When gray Se (+1% biaxial strain in the (0001) plane) is calculated with rVV10, the mean electron mass is 0.14 m_e.
When rhombohedral KLaO2 (R-3m) (+1.2% biaxial strain in the (10-10) plane) is calculated with PBE (remark: doubtful), the mean electron mass is 0.48 m_e.
When trigonal Al3As2Sb (P3m1) is calculated with LDA, the mean electron mass is 0.09 m_e.
We ran r2SCAN on monoclinic LaScTa2O8 (P2) and found that its mean electron mass is 2.37 m_e.
We ran PBEsol on rhombohedral BaSrZr2O6 (R3m) (remark: doubtful) and found that its mean electron mass is 0.58 m_e.
When rhombohedral LiHNb2O6 (R3) (at 3 GPa) is calculated with TPSS (remark: doubtful), the mean electron mass is 1.52 m_e.
When Be2ZnCd3Se6 (P1) is calculated with PBEsol, the mean electron mass is 0.12 m_e.
We ran PBEsol on tetragonal BaSrHf2O6 (P4/mmm) (on the lattice of BaSrTi2O6) and found that its mean electron mass is 0.41 m_e.
We ran PBEsol on monoclinic SrSc2ZrO6 (P2_1/c) and found that its mean electron mass is 1.24 m_e.
We ran r2SCAN on rhombohedral ScYO3 (R32) and found that its mean electron mass is 2.42 m_e.
When orthorhombic CdHgZnS3 (Imm2) is calculated with PBEsol, the mean electron mass is 0.08 m_e.
When TiSiO4 (P-3m1) (at 2 GPa) is calculated with PBE, the mean electron mass is 1.26 m_e.
We ran GFN1-xTB (tight binding) on monoclinic W2Mo2S7Se (Pm) (-0.8% biaxial strain in the (001) plane) (remark: doubtful: it relaxed to a cell whose proportions differ from the given one's by over 8%) and found that its mean electron mass is 0.97 m_e.
When tetragonal ZrTiO4 (P-4m2) (at 5 GPa) is calculated with PBE (remark: doubtful), the mean electron mass is 1.01 m_e.
We ran rev-vdW-DF2 on monoclinic W4Se5Te3 (Cm) (+2.4% biaxial strain in the (100) plane) and found that its mean electron mass is 0.61 m_e.
We ran revTPSS on tetragonal WS3 (P4/ncc) and found that its mean electron mass is 0.67 m_e.